First-principles data

Q: What does PBEsol give for the Ti-Ag-Al compound Ti4AgAl5 (space group P4/mmm)?
A: The electronic DOS in a window of about ±0.4 eV centered on the Fermi energy is 0.739 states/eV per atom.